Calculated properties

Within BEEF-vdW (Quantum ESPRESSO, free layers: 2, k points: 12, layers: 4), O$_{2}$ on O-covered Pd(111) (θ$_{O}$ = 1/2 ML) is found to have a ΔE‡(O$_{2}$ dissociation) of 1.86 eV, a reaction energy for dissociative O$_{2}$ adsorption of 0.89 eV and an electron work function prior to the arrival of O$_{2}$ of 6.59 eV. Within r2SCAN (VASP, relaxed), In for Si in plane 3 (site 2, with 4 Si as neighbours) at a contact of amorphous Ti0.50Si0.50 on Si, sample 1 is found to have a segregation energy with respect to a bulk site of -0.41 eV, a shift in the Schottky barrier for electrons of 0.370 eV and a volume change on adding the dopant of 5.67 Å^3. Within kinetic Monte Carlo on r2SCAN (VASP), the oxygen adlayer formed by exposing Cu(111) to 10 langmuirs of O$_{2}$ at 450 K is found to have an O* coverage of 0.12 ML. oxygen on Ir(111) was studied in HSE06 (our DFT code, free layers: 2, layers: 4, spin orbit: False) (remark: may be unconverged), where its change in work function at a coverage of 1/4 monolayer equals 0.23 eV. the insertion SiH$_{2}$ + H$_{3}$CH$_{2}$Si–OH → H$_{3}$CH$_{2}$Si–SiH$_{2}$–OH was studied in CCSD(T) at the basis limit, where its E(separated reactants) − E(complex) equals 64.72 kJ/mol, its E(TS) − E(separated reactants) for insertion equals -22.33 kJ/mol and its ΔE of reaction equals -203.80 kJ/mol. Within r2SCAN (our DFT code, on a learned potential's structure, mesh ang: 32, relaxed ang: 6.5), the Mo Σ13(320) GB with the atoms at its large-volume site and its small-volume site removed is found to have a segregation energy normalised per defect of -1.82 eV and a grain boundary excess energy of 3.113 J m⁻². oxygen adsorbed on Ni(111) strained by -3% was studied in HSE06 (VASP, k points: 12), where its ΔE$_{ads}$(O, θ = 1/4 ML) equals -1.93 eV and its change in work function at a coverage of 1/4 monolayer equals 1.85 eV. oxygen on a monolayer of Rh on Ir(111), after 1000 L of O2 at 250 K was studied in kinetic Monte Carlo on the mean of r2SCAN and BEEF-vdW, where its O* coverage equals 0.51 ML. a grain boundary on the (10$\bar{1}$4) plane in Ru was studied in r2SCAN, where its grain boundary excess energy equals 1.827 J m⁻², its grain-boundary free volume equals 0.202 Å and its resistance-area product equals 0.594 fΩ m². Si migration along the Si⁰-Si²⁺-O path at the Si(110)/SiO$_{2}$ interface (model D, entry 25, Si-Si bond length 2.35 Å, Si-O-Si bond angle 134°) was studied in PET-MAD (a learned potential, repeats: 2x2x1), where its formation energy E$_{f}$ relative to the atom in bulk crystalline Si equals 2.59 eV. Within r2SCAN (VASP, relaxed, cutoff ev: 450, datasets: semicore), the B-doped a-Ti$_{0.50}$(Si,Ge)0.50/Si$_{0.5}$Ge$_{0.5}$ contact stack (wide sample 9, dopant occupying Ge site 5 in the film, next to 2 Ti, 2 Ge and 2 Si) is found to have a segregation energy with respect to a bulk site of 0.06 eV, a shift in the Schottky barrier for electrons of 0.014 eV and a volume change on adding the dopant of -12.1 Å^3. Within HSE06 with spin–orbit coupling, Ga for Si in plane 2 (site 6, with 2 Ti and 4 Si as neighbours) at a contact of amorphous Ti0.50Si0.50 on Si, wide sample 3 is found to have a segregation energy with respect to a bulk site of -1.33 eV and a shift in the Schottky barrier for electrons of 0.069 eV. oxygen adsorbed on Pt(111) strained by +0.5% was studied in the mean of r2SCAN and BEEF-vdW, where its ΔE$_{ads}$(O, θ = 1/4 ML) equals -1.11 eV, its oxygen adsorption energy for the coverage step from 1/4 to 1/2 ML equals -0.6 eV, its differential adsorption energy of oxygen on going from 1/2 to 1 monolayer equals 0.51 eV, its change in work function at a coverage of 1/4 monolayer equals 0.13 eV, its perpendicular stretch frequency ν$_{⊥}$ of O adatoms at 1/4 ML equals 457 1/cm and its energy to exchange the top two layers with adsorbed oxygen equals 0.00 eV per atom. adsorbed oxygen on a single-layer Re skin on Pt(111) (slab strained by +3%) was studied in BEEF-vdW (VASP, free layers: 2, k points: 12, layers: 4), where its ΔE$_{ads}$(O, θ = 1/4 ML) equals -3.71 eV and its oxygen adsorption energy for the coverage step from 1/4 to 1/2 ML equals -3.43 eV. Si$_{0.5}$Ge$_{0.5}$ contacted by an amorphous Ti$_{0.50}$(Si,Ge)0.50 film incorporating phosphorus on silicon site 3 (adjacent to 3 Ti, 1 Ge and 2 Si, sample 17) was studied in r2SCAN (VASP, relaxed, cutoff ev: 420, datasets: semicore), where its segregation energy with respect to a bulk site equals -0.93 eV, its shift in the Schottky barrier for electrons equals -0.021 eV and its volume change on adding the dopant equals -3.21 Å^3. Within r2SCAN, substitutional P on Si site 3 of plane 4, with 4 Si nearest neighbors, in sample 2 of an amorphous Co$_{0.50}$Si$_{0.50}$ contact to Si is found to have a volume change on adding the dopant of -0.678 Å^3, an energy retained once the dopant has been removed of 0.00021 eV and an abs(ΔV) remaining after removal of the dopant of 0.22 Å^3.